First-principles data

| Crystal | Case | Theory | Remark | Result |
|---|---|---|---|---|
| gas-phase ligand exchange between BBr3 and SiH2Cl2 to form BHBr2 and SiHBrCl2 | - | ωB97X-D3(BJ) | - | new B–H bond length in the first product 1.19 Å; B-H Mayer BO (bond formed, product 1) 0.99; Hirshfeld charge q(B) in the first product 0.12 e; length of the newly formed Si–Br bond in the second product 2.19 Å; Mayer bond order of the new Si-Br bond in the second product 1.21; Hirshfeld (stockholder) charge on the second product's Si atom 0.33 e |
| TiSi2O6 in the amorphous state | one Kr atom, at one cell's bottleneck, in a ring of 1 Ti, 7 Si and 8 O atoms, centred 1.77 Å from the nearest atom of the undisturbed glass, closest contact Kr to O 2.76 Å | rev-vdW-DF2 on r2SCAN+rVV10 geometries | not checked against measurements; a learned potential made the glass | E_a for permeation (highest transition state on the easiest route through the glass vs. the free gas) 1.95 eV; energy barrier for diffusion along the easiest path through the glass (highest point minus lowest-energy site) 2.26 eV |